Simulation summary

We ran DFT-r2SCAN on scheelite-type yttrium orthovanadate [No. 88] and found that its modulus of rigidity (G) is 64 GPa and its Young's modulus E is 169 GPa. Measurements on YVO4 (I41/amd) find a Young's modulus of 133 GPa.
We ran r2SCAN+rVV10 on K$_2$NaInAs$_2$ [No. 72] and found that its modulus of rigidity (G) is 15 GPa and its Young's modulus E is 37 GPa.
When CuC$_3$N$_4$H$_5$S [No. 14] is calculated with r2SCAN+rVV10, the modulus of rigidity (G) is 12 GPa and the Young's modulus E is 29 GPa.
When DyNiAl$_2$ [No. 63] is calculated with DFT-r2SCAN, the modulus of rigidity (G) is 63 GPa and the Young's modulus E is 157 GPa.
We ran DFT-r2SCAN on BaSr$_3$Si$_4$O$_{12}$ [No. 5] and found that its modulus of rigidity (G) is 41 GPa and its Young's modulus E is 107 GPa.
We ran r2SCAN+rVV10 on NaSrAsS4 [Ama2] and found that its modulus of rigidity (G) is 17 GPa and its Young's modulus E is 44 GPa.
When Sc5GeS4 [I4/m] is calculated with DFT-r2SCAN, the modulus of rigidity (G) is 63 GPa and the Young's modulus E is 156 GPa.
When Ru$_2$CrGe [No. 225] is calculated with DFT-r2SCAN, the modulus of rigidity (G) is 149 GPa and the Young's modulus E is 372 GPa.